[r²SCAN on HSE06 geometries] 4H-SiC, V_Si-V_C, 4H polytype, charge -3, spin 1/2, on the hexagonal site of C and the quasi-cubic site of Si, about Cs symmetry, nucleus: Si with 4 C at 1.87 to 1.89 Å, 3.03 Å from the atom with the most spin (remark: the isotropic part lacks core polarization): isotropic ²⁹Si hyperfine coupling a = -25.3 MHz, axial ²⁹Si hyperfine coupling b (A∥ = a + 2b) = -1.99 MHz
[PBEsol on HSE06 geometries] diamond cubic Si (space group Fd-3m), point defect Cd_Si, charge 0, spin 1, about C3v symmetry, nucleus: Si with 4 Si at 2.36 Å, 5.84 Å from the atom with the most spin, mean of 6 alike (remark: the ground state is unsure; the isotropic part lacks core polarization): isotropic ²⁹Si hyperfine coupling a = -3.09 MHz, axial ²⁹Si hyperfine coupling b (A∥ = a + 2b) = -1.16 MHz